Relaxed structures from a DFT study of Co on Al's site at the threading edge (a-type) dislocation in AlN (P63mc)

They can include metastable forms and reference structures, such as a clean host or a free molecule. Learned potentials proposed many of the starting structures, and made any amorphous part.

The defect in the dipole's cell (Al339CoN340, charge -2, net moment 2 μB), relaxed in r2SCAN:
680
Lattice="26.4386 0 -0.0002 1.6211 26.9622 -0.0001 0 0 9.9566" pbc="T T T"
Co 20.986 19.445 0.009
Al 20.035 21.824 0.056
N 8.997 9.065 1.828
N 22.229 16.204 1.806
N 25.114 16.369 1.844
N 23.603 18.959 1.803
N 22.159 0.146 1.899
N 18.89 0.203 1.903
N 25.461 0.245 1.899
N 2.35 0.417 1.898
N 15.557 0.4 1.901
N 5.67 0.594 1.901
N 12.243 0.589 1.903
N 8.958 0.676 1.903
N 20.55 2.824 1.897
N 23.782 2.823 1.897
N 0.615 2.924 1.899
N 17.302 2.916 1.902
N 3.932 3.095 1.901
N 13.994 3.102 1.903
N 7.291 3.307 1.904
N 10.641 3.316 1.906
N 18.996 5.527 1.896
N 22.174 5.477 1.894
N 25.36 5.511 1.895
N 2.146 5.633 1.901
N 15.789 5.657 1.903
N 5.44 5.85 1.909
N 12.503 5.883 1.912
N 8.98 6.254 1.938
N 20.66 8.191 1.884
N 23.723 8.174 1.884
N 17.62 8.302 1.887
N 26.779 8.258 1.885
N 3.344 8.445 1.884
N 14.639 8.495 1.886
N 6.226 8.733 1.863
N 11.772 8.775 1.863
N 22.203 10.876 1.871
N 25.192 10.918 1.873
N 19.225 10.971 1.875
N 1.702 11.098 1.879
N 16.294 11.177 1.881
N 4.606 11.354 1.877
N 13.39 11.403 1.877
N 7.498 11.615 1.865
N 10.492 11.631 1.864
N 20.739 13.617 1.857
N 23.693 13.567 1.853
N 26.615 13.749 1.868
N 17.842 13.869 1.875
N 3.079 14.005 1.878
N 14.922 14.071 1.877
N 6.002 14.226 1.876
N 8.995 14.31 1.875
N 11.991 14.254 1.876
N 19.391 16.565 1.864
N 1.552 16.662 1.873
N 16.455 16.749 1.873
N 4.49 16.867 1.878
N 13.503 16.909 1.88
N 7.483 16.978 1.881
N 10.502 16.991 1.881
N 26.38 19.309 1.86
N 18.073 19.413 1.864
N 2.887 19.501 1.876
N 5.914 19.625 1.883
N 15.082 19.56 1.883
N 8.979 19.678 1.886
N 12.045 19.655 1.886
N 24.066 21.776 1.896
N 19.965 22.015 1.879
N 27.392 22.037 1.889
N 4.18 22.207 1.89
N 16.843 22.153 1.894
N 7.369 22.31 1.891
N 10.535 22.337 1.892
N 13.689 22.283 1.892
N 22.125 24.413 1.904
N 25.497 24.513 1.899
N 2.403 24.713 1.894
N 18.72 24.684 1.898
N 5.695 24.878 1.895
N 15.425 24.852 1.899
N 8.946 24.974 1.897
N 12.177 24.966 1.898
N 21.055 19.315 2.083
Al 23.701 15.339 2.448
Al 20.725 15.403 2.449
Al 22.22 17.932 2.425
Al 25.06 18.145 2.437
Al 19.52 18.409 2.448
Al 22.615 20.456 2.429
Al 25.827 21.037 2.447
Al 18.426 21.182 2.439
Al 20.342 23.683 2.442
Al 18.913 2.005 2.477
Al 22.161 1.951 2.475
Al 25.432 2.039 2.477
Al 2.303 2.205 2.479
Al 15.614 2.187 2.479
Al 5.64 2.393 2.48
Al 12.289 2.389 2.48
Al 8.968 2.487 2.48
Al 20.574 4.62 2.479
Al 23.77 4.62 2.479
Al 0.556 4.715 2.481
Al 17.368 4.713 2.482
Al 3.829 4.88 2.485
Al 14.107 4.89 2.485
Al 7.185 5.093 2.507
Al 10.749 5.108 2.504
Al 19.105 7.325 2.483
Al 22.186 7.274 2.481
Al 25.276 7.307 2.482
Al 1.909 7.424 2.486
Al 16.057 7.452 2.487
Al 4.913 7.616 2.49
Al 13.076 7.648 2.49
Al 7.751 7.923 2.495
Al 10.263 7.953 2.501
Al 20.689 9.987 2.477
Al 23.707 9.968 2.477
Al 17.701 10.105 2.481
Al 26.715 10.054 2.48
Al 3.234 10.244 2.482
Al 14.766 10.301 2.482
Al 6.138 10.512 2.48
Al 11.868 10.551 2.481
Al 9 10.765 2.48
Al 22.202 12.663 2.467
Al 25.193 12.704 2.471
Al 19.231 12.768 2.472
Al 1.693 12.896 2.476
Al 16.324 12.989 2.475
Al 4.602 13.146 2.48
Al 13.407 13.196 2.479
Al 7.518 13.368 2.484
Al 10.484 13.383 2.484
Al 26.618 15.539 2.467
Al 17.873 15.691 2.463
Al 3.074 15.803 2.477
Al 14.944 15.871 2.475
Al 6.011 16.003 2.482
Al 11.989 16.031 2.482
Al 8.997 16.082 2.483
Al 1.462 18.461 2.47
Al 16.555 18.549 2.465
Al 4.428 18.654 2.477
Al 13.55 18.696 2.478
Al 7.459 18.76 2.48
Al 10.511 18.773 2.481
Al 2.614 21.271 2.465
Al 15.245 21.343 2.469
Al 5.8 21.406 2.473
Al 12.104 21.44 2.476
Al 8.96 21.463 2.477
Al 23.837 23.569 2.457
Al 27.217 23.81 2.465
Al 17.04 23.927 2.463
Al 4.084 23.988 2.471
Al 7.34 24.098 2.475
Al 10.561 24.126 2.476
Al 13.781 24.068 2.474
Al 22.134 26.238 2.468
Al 25.445 26.312 2.471
Al 18.802 26.45 2.47
Al 2.34 26.496 2.474
Al 15.489 26.639 2.476
Al 5.662 26.668 2.475
Al 8.949 26.77 2.476
Al 12.207 26.762 2.477
N 7.718 7.839 4.349
N 9.002 10.734 4.337
N 20.704 15.346 4.326
N 23.727 15.29 4.323
N 22.248 17.84 4.291
N 25.086 18.114 4.309
N 18.91 2.035 4.39
N 22.164 1.978 4.388
N 25.438 2.068 4.387
N 2.308 2.237 4.388
N 15.61 2.219 4.391
N 5.646 2.423 4.394
N 12.282 2.418 4.396
N 8.967 2.512 4.396
N 20.576 4.634 4.384
N 23.772 4.635 4.383
N 0.556 4.734 4.385
N 17.37 4.728 4.387
N 3.827 4.903 4.39
N 14.109 4.91 4.393
N 7.204 5.128 4.398
N 10.734 5.138 4.4
N 19.109 7.319 4.375
N 22.187 7.272 4.374
N 25.274 7.305 4.374
N 1.898 7.416 4.373
N 16.07 7.439 4.375
N 4.885 7.592 4.369
N 13.106 7.62 4.37
N 10.291 7.855 4.351
N 20.685 9.969 4.365
N 23.711 9.953 4.365
N 26.725 10.036 4.367
N 17.692 10.081 4.369
N 3.244 10.222 4.37
N 14.759 10.274 4.371
N 6.144 10.483 4.362
N 11.862 10.518 4.361
N 22.203 12.635 4.352
N 19.21 12.732 4.357
N 25.213 12.675 4.355
N 1.715 12.87 4.365
N 16.303 12.955 4.367
N 4.621 13.121 4.367
N 13.39 13.169 4.368
N 7.528 13.346 4.359
N 10.476 13.361 4.359
N 26.642 15.511 4.352
N 17.843 15.643 4.355
N 3.094 15.778 4.366
N 14.922 15.845 4.368
N 6.023 15.986 4.367
N 11.976 16.014 4.368
N 8.997 16.069 4.368
N 19.464 18.317 4.351
N 1.475 18.439 4.361
N 16.535 18.528 4.363
N 4.435 18.644 4.371
N 13.538 18.685 4.373
N 7.46 18.755 4.374
N 10.506 18.768 4.375
N 22.673 20.558 4.365
N 25.842 21.05 4.375
N 18.388 21.173 4.361
N 2.618 21.281 4.38
N 15.238 21.346 4.378
N 5.801 21.416 4.381
N 12.101 21.446 4.381
N 8.959 21.47 4.381
N 23.841 23.617 4.386
N 20.36 23.761 4.375
N 27.221 23.843 4.382
N 4.088 24.014 4.384
N 17.033 23.959 4.387
N 7.342 24.118 4.385
N 10.56 24.143 4.385
N 13.775 24.088 4.386
N 22.134 26.278 4.392
N 25.451 26.349 4.388
N 2.347 26.532 4.386
N 18.799 26.493 4.388
N 5.667 26.699 4.388
N 15.482 26.672 4.391
N 8.951 26.795 4.389
N 12.203 26.786 4.39
Al 5.428 5.859 4.946
Al 12.521 5.888 4.945
Al 8.991 6.311 4.867
Al 8.999 9.008 4.95
Al 22.228 16.169 4.939
Al 25.104 16.365 4.948
Al 23.56 18.931 4.919
Al 21.07 19.115 4.899
Al 24.042 21.771 4.937
Al 18.886 0.22 4.963
Al 22.157 0.163 4.962
Al 25.458 0.266 4.962
Al 2.348 0.443 4.965
Al 15.562 0.418 4.969
Al 5.671 0.616 4.965
Al 12.248 0.605 4.966
Al 8.961 0.691 4.965
Al 20.549 2.837 4.965
Al 23.781 2.84 4.964
Al 0.613 2.946 4.964
Al 17.303 2.933 4.965
Al 3.93 3.12 4.963
Al 13.999 3.121 4.965
Al 7.293 3.332 4.958
Al 10.644 3.336 4.959
Al 19.002 5.535 4.965
Al 22.174 5.487 4.965
Al 25.356 5.522 4.964
Al 2.136 5.645 4.961
Al 15.802 5.664 4.961
Al 20.66 8.191 4.967
Al 23.721 8.176 4.966
Al 17.625 8.296 4.968
Al 26.775 8.256 4.968
Al 3.337 8.433 4.97
Al 14.649 8.479 4.969
Al 6.229 8.702 4.962
Al 11.77 8.739 4.963
Al 22.201 10.872 4.964
Al 25.196 10.911 4.966
Al 19.219 10.963 4.966
Al 1.709 11.086 4.968
Al 16.289 11.162 4.966
Al 4.617 11.335 4.968
Al 13.384 11.383 4.969
Al 7.511 11.588 4.968
Al 10.485 11.605 4.969
Al 20.729 13.607 4.957
Al 23.698 13.557 4.958
Al 26.622 13.739 4.961
Al 17.833 13.853 4.959
Al 3.09 13.988 4.966
Al 14.915 14.055 4.967
Al 6.015 14.209 4.97
Al 11.984 14.238 4.97
Al 8.998 14.297 4.97
Al 19.386 16.528 4.95
Al 1.552 16.646 4.962
Al 16.461 16.734 4.964
Al 4.492 16.854 4.97
Al 13.504 16.896 4.971
Al 7.486 16.97 4.972
Al 10.504 16.982 4.972
Al 26.339 19.281 4.961
Al 18.107 19.38 4.972
Al 2.867 19.49 4.97
Al 15.103 19.547 4.971
Al 5.908 19.622 4.971
Al 8.98 19.676 4.972
Al 12.053 19.65 4.972
Al 27.37 22.043 4.956
Al 19.885 22.082 5.032
Al 4.169 22.217 4.965
Al 16.863 22.154 4.968
Al 7.367 22.319 4.968
Al 10.541 22.343 4.969
Al 13.706 22.285 4.969
Al 22.122 24.432 4.961
Al 25.483 24.529 4.958
Al 2.393 24.733 4.963
Al 18.727 24.7 4.977
Al 5.693 24.897 4.966
Al 15.437 24.863 4.967
Al 8.95 24.988 4.967
Al 12.184 24.977 4.967
N 6.226 8.733 6.841
N 11.772 8.775 6.841
N 8.997 9.065 6.806
N 22.203 10.876 6.849
N 7.498 11.615 6.843
N 10.492 11.631 6.843
N 20.739 13.616 6.833
N 23.695 13.567 6.832
N 26.615 13.749 6.846
N 22.232 16.186 6.783
N 25.113 16.372 6.824
N 19.391 16.552 6.834
N 23.618 18.951 6.763
N 21.046 19.234 6.772
N 26.379 19.304 6.842
N 18.077 19.412 6.841
N 24.09 21.785 6.842
N 19.968 21.998 6.813
N 22.158 0.144 6.878
N 18.889 0.2 6.88
N 25.462 0.245 6.876
N 2.35 0.417 6.876
N 15.56 0.397 6.882
N 5.67 0.594 6.879
N 12.243 0.588 6.881
N 8.958 0.676 6.881
N 20.549 2.823 6.876
N 23.781 2.823 6.876
N 0.616 2.924 6.877
N 17.302 2.915 6.88
N 3.932 3.095 6.879
N 13.995 3.101 6.882
N 7.292 3.307 6.883
N 10.642 3.316 6.884
N 18.996 5.527 6.875
N 22.174 5.477 6.872
N 25.36 5.511 6.874
N 2.146 5.633 6.879
N 15.789 5.656 6.881
N 5.44 5.85 6.888
N 12.503 5.882 6.891
N 8.98 6.254 6.916
N 20.66 8.191 6.863
N 23.723 8.174 6.862
N 17.62 8.302 6.865
N 26.779 8.258 6.864
N 3.344 8.445 6.863
N 14.639 8.494 6.864
N 25.192 10.917 6.852
N 19.225 10.971 6.853
N 1.702 11.098 6.857
N 16.294 11.177 6.859
N 4.606 11.354 6.855
N 13.39 11.403 6.855
N 17.841 13.868 6.851
N 3.079 14.005 6.856
N 14.922 14.071 6.856
N 6.003 14.226 6.854
N 8.996 14.31 6.853
N 11.991 14.254 6.854
N 1.553 16.662 6.851
N 16.457 16.749 6.852
N 4.49 16.867 6.857
N 13.504 16.908 6.858
N 7.484 16.978 6.859
N 10.503 16.991 6.86
N 2.888 19.501 6.855
N 5.915 19.625 6.862
N 15.088 19.558 6.859
N 8.98 19.678 6.864
N 12.046 19.655 6.863
N 27.397 22.038 6.859
N 4.181 22.207 6.866
N 16.844 22.153 6.858
N 7.369 22.31 6.869
N 10.536 22.337 6.87
N 13.691 22.282 6.868
N 22.127 24.405 6.883
N 25.499 24.513 6.874
N 2.404 24.713 6.871
N 18.725 24.673 6.884
N 5.696 24.878 6.873
N 15.426 24.851 6.875
N 8.947 24.974 6.875
N 12.177 24.965 6.876
Al 22.202 12.663 7.445
Al 23.702 15.339 7.44
Al 20.725 15.4 7.441
Al 26.618 15.54 7.447
Al 22.216 17.928 7.394
Al 25.058 18.144 7.448
Al 22.708 20.468 7.408
Al 25.843 21.042 7.427
Al 18.414 21.177 7.439
Al 2.617 21.272 7.442
Al 23.848 23.566 7.441
Al 27.22 23.81 7.443
Al 17.035 23.923 7.45
Al 4.085 23.988 7.449
Al 25.447 26.312 7.449
Al 22.16 1.95 7.455
Al 18.913 2.003 7.456
Al 25.433 2.039 7.455
Al 2.303 2.205 7.457
Al 15.616 2.185 7.46
Al 5.64 2.393 7.458
Al 12.289 2.388 7.459
Al 8.968 2.487 7.458
Al 20.574 4.619 7.458
Al 23.77 4.619 7.458
Al 0.556 4.715 7.46
Al 17.368 4.712 7.46
Al 3.829 4.88 7.463
Al 14.108 4.889 7.464
Al 7.185 5.093 7.485
Al 10.75 5.107 7.482
Al 19.105 7.325 7.461
Al 22.186 7.274 7.459
Al 25.276 7.307 7.461
Al 1.909 7.424 7.465
Al 16.057 7.452 7.465
Al 4.913 7.616 7.468
Al 13.076 7.648 7.468
Al 7.751 7.923 7.474
Al 10.263 7.953 7.48
Al 20.689 9.987 7.456
Al 23.707 9.968 7.456
Al 17.701 10.104 7.459
Al 26.715 10.054 7.459
Al 3.234 10.244 7.461
Al 14.766 10.301 7.46
Al 6.138 10.512 7.458
Al 11.868 10.551 7.459
Al 9 10.765 7.458
Al 25.193 12.704 7.451
Al 19.23 12.768 7.451
Al 1.693 12.896 7.455
Al 16.324 12.989 7.455
Al 4.603 13.146 7.458
Al 13.408 13.196 7.458
Al 7.518 13.368 7.462
Al 10.484 13.383 7.462
Al 17.874 15.689 7.453
Al 3.074 15.802 7.456
Al 14.945 15.871 7.457
Al 6.011 16.003 7.461
Al 11.99 16.032 7.461
Al 8.998 16.082 7.462
Al 19.526 18.403 7.458
Al 1.463 18.46 7.453
Al 16.559 18.549 7.46
Al 4.429 18.654 7.457
Al 13.552 18.696 7.458
Al 7.459 18.76 7.459
Al 10.512 18.773 7.459
Al 15.247 21.342 7.452
Al 5.801 21.407 7.451
Al 12.105 21.44 7.455
Al 8.961 21.463 7.455
Al 20.358 23.656 7.46
Al 7.34 24.098 7.453
Al 10.561 24.125 7.454
Al 13.78 24.067 7.453
Al 22.133 26.233 7.451
Al 18.807 26.441 7.462
Al 2.341 26.497 7.452
Al 15.489 26.638 7.456
Al 5.662 26.668 7.453
Al 8.949 26.77 7.455
Al 12.207 26.761 7.455
N 22.176 17.872 9.213
N 4.884 7.593 9.347
N 13.107 7.618 9.348
N 7.718 7.839 9.328
N 10.291 7.855 9.33
N 20.685 9.968 9.344
N 23.711 9.953 9.343
N 26.723 10.038 9.346
N 17.692 10.079 9.347
N 3.242 10.223 9.348
N 14.759 10.273 9.35
N 6.143 10.484 9.34
N 11.863 10.518 9.34
N 9.002 10.734 9.315
N 22.201 12.633 9.329
N 19.211 12.729 9.336
N 25.208 12.679 9.334
N 1.711 12.873 9.344
N 16.303 12.953 9.346
N 4.619 13.122 9.346
N 13.39 13.169 9.346
N 7.527 13.346 9.338
N 10.476 13.361 9.338
N 20.699 15.341 9.314
N 23.711 15.3 9.311
N 26.632 15.518 9.331
N 17.843 15.636 9.341
N 3.089 15.78 9.345
N 14.923 15.845 9.347
N 6.021 15.986 9.346
N 11.976 16.014 9.347
N 8.996 16.069 9.346
N 25.041 18.132 9.313
N 19.416 18.292 9.305
N 1.461 18.441 9.341
N 16.515 18.531 9.349
N 4.431 18.644 9.35
N 22.831 20.61 9.273
N 18.331 21.186 9.336
N 18.909 2.027 9.368
N 22.162 1.974 9.366
N 25.438 2.07 9.365
N 2.308 2.238 9.367
N 15.614 2.209 9.37
N 5.646 2.423 9.372
N 12.282 2.417 9.374
N 8.967 2.512 9.374
N 20.575 4.632 9.362
N 23.772 4.634 9.362
N 0.556 4.734 9.363
N 17.37 4.725 9.366
N 3.828 4.904 9.368
N 14.111 4.907 9.371
N 7.205 5.129 9.376
N 10.734 5.138 9.379
N 19.109 7.318 9.353
N 22.187 7.271 9.352
N 25.274 7.305 9.352
N 1.898 7.417 9.352
N 16.07 7.438 9.353
N 13.531 18.687 9.352
N 7.458 18.755 9.352
N 10.503 18.768 9.353
N 25.883 21.07 9.354
N 2.629 21.283 9.357
N 5.803 21.416 9.359
N 12.096 21.447 9.359
N 15.224 21.352 9.359
N 8.958 21.47 9.359
N 23.866 23.625 9.369
N 20.384 23.666 9.372
N 27.231 23.849 9.361
N 4.091 24.015 9.362
N 17.024 23.957 9.367
N 7.342 24.118 9.363
N 10.559 24.144 9.364
N 13.772 24.091 9.365
N 22.132 26.264 9.372
N 25.455 26.353 9.366
N 2.349 26.535 9.364
N 18.809 26.459 9.373
N 5.668 26.7 9.367
N 15.481 26.67 9.369
N 8.951 26.796 9.368
N 12.203 26.787 9.369
Al 8.991 6.311 9.846
Al 18.886 0.208 9.942
Al 22.155 0.156 9.938
Al 25.46 0.268 9.94
Al 2.349 0.445 9.943
Al 15.57 0.401 9.945
Al 5.671 0.616 9.943
Al 12.248 0.604 9.944
Al 8.961 0.692 9.943
Al 20.548 2.833 9.943
Al 23.78 2.838 9.942
Al 0.614 2.947 9.942
Al 17.303 2.929 9.943
Al 3.93 3.12 9.942
Al 14.002 3.116 9.942
Al 7.293 3.333 9.936
Al 10.645 3.336 9.937
Al 19.001 5.533 9.943
Al 22.174 5.486 9.943
Al 25.355 5.522 9.942
Al 2.135 5.646 9.939
Al 15.803 5.663 9.94
Al 5.428 5.859 9.924
Al 12.523 5.886 9.923
Al 20.66 8.19 9.945
Al 23.721 8.176 9.944
Al 17.625 8.295 9.946
Al 26.774 8.257 9.946
Al 3.336 8.434 9.948
Al 14.649 8.479 9.948
Al 6.229 8.702 9.94
Al 11.77 8.738 9.941
Al 8.999 9.008 9.928
Al 22.201 10.873 9.942
Al 25.194 10.914 9.944
Al 19.219 10.962 9.943
Al 1.707 11.088 9.946
Al 16.289 11.161 9.944
Al 4.616 11.335 9.946
Al 13.384 11.383 9.947
Al 7.511 11.588 9.946
Al 10.485 11.605 9.947
Al 20.729 13.608 9.936
Al 23.69 13.566 9.935
Al 26.617 13.744 9.939
Al 17.834 13.854 9.937
Al 3.088 13.989 9.945
Al 14.917 14.055 9.944
Al 6.014 14.209 9.948
Al 11.984 14.238 9.949
Al 8.998 14.297 9.948
Al 22.207 16.225 9.897
Al 25.088 16.379 9.924
Al 1.544 16.649 9.94
Al 19.394 16.556 9.917
Al 16.466 16.739 9.938
Al 4.489 16.854 9.948
Al 13.505 16.897 9.948
Al 7.485 16.969 9.95
Al 10.503 16.982 9.95
Al 23.446 18.948 9.897
Al 26.313 19.289 9.936
Al 18.123 19.388 9.93
Al 2.86 19.49 9.946
Al 5.905 19.621 9.949
Al 15.096 19.553 9.949
Al 24.098 21.78 9.927
Al 27.389 22.049 9.939
Al 4.174 22.218 9.944
Al 7.367 22.32 9.947
Al 10.539 22.344 9.948
Al 13.7 22.287 9.948
Al 22.119 24.403 9.935
Al 25.491 24.535 9.937
Al 18.756 24.63 9.948
Al 2.397 24.737 9.941
Al 5.694 24.898 9.944
Al 15.438 24.862 9.946
Al 8.949 24.989 9.945
Al 12.183 24.978 9.945
Al 8.978 19.676 9.95
Al 12.049 19.651 9.95
Al 16.862 22.154 9.95
